Computed values

formula  space group  method  result
(NF4)(BF4)  P-43m  r2SCAN+rVV10  heat of formation -1.6 eV/atom
Ag3In2O4  P-3m1  DFT (r2SCAN)  ρ 7.49 g/cc; atomization energy per atom 3.81 eV/atom; total DOS at the Fermi energy 0.16 per eV per atom